Simulation summary

Formula; Symmetry; System; experimental value; Method; Remark; Result
NiRhBi₄; P2₁/c; (001)-oriented surface, nonmagnetic calculation; -; r2SCAN+rVV10; -; work function Φ 4.44 eV
Tm₃AlO₆; Cmc2₁; -; -; HSE06; 4f levels left out; "calculated smallest direct gap 6.15 eV; bandgap calculated with spin–orbit coupling (SOC) 6.01 eV"
Mn₄AuB₄; Immm; -; -; PBEsol; -; "shear modulus 140 GPa; modulus of elasticity 351 GPa"
Si32C31; P-42m; -; -; HSE06; -; magnetic moment 0.00 Bohr magnetons per atom
ferberite (FeWO₄); P2/c; -; -; r2SCAN+U; -; calculated bandgap 1.82 eV
SmPd2Pb; Pmma; -; -; r2SCAN; -; atomic volume 22.1 Å3/atom
La₅Si₄; P4₁2₁2; -; density = 5.372 g/cm³ (X-ray); PBEsol; -; "volumetric mass density 5.54 g/cm^3; E_compound − E_competing phases 22 meV atom⁻¹; D(E_F) 1.03 per eV per atom"
Ti₄GaAs; P-6m2; -; -; r2SCAN; -; "max. atomic moment 0.48 μB; μ_0M 0.00 T; magnitude of the spin polarization at the Fermi level 0.00 %; magnetic energy difference ΔE = E_other − E_FM (lowest-energy other order) -11 meV per magnetic atom"